DFT results

When the neutral germanium vacancy (VGe) (next to 2 Ge, 2 Mo, 3 Si and 3 W) in ordered W$_{0.5}$Mo$_{0.5}$GeSi (Amm2, no. 38) (36-atom supercell, referenced to the pure elements) is calculated with r2SCAN+SOC (remark: doubtful: it includes the strain energy of another functional's geometry), the formation energy E$_{f}$ is 1.74 eV.